DFT results

We ran LAK on r2SCAN geometries on an O atom (bonded to 1 In, 1 Ga and 2 Zn; 2.50 Å from the defect) at an O vacancy holding one H (charge -1; as H on metal; the missing O was bonded to 2 Ga and 1 Zn; nearest metals Zn at 1.4 Å, Ga at 1.4 Å, Ga at 2.0 Å, Zn at 3.4 Å and Zn at 3.7 Å) in amorphous InGaZnO4 (cooled at 3 K/ps) (remark: such values missed their lab check; a learned potential made the glass; it may ionize in a larger cell; metals trap two of the electrons, and in HSE06 such forms are almost never as stable as charge +1) and found that its nuclear quadrupole coupling constant C_Q of ¹⁷O is 1.82 MHz.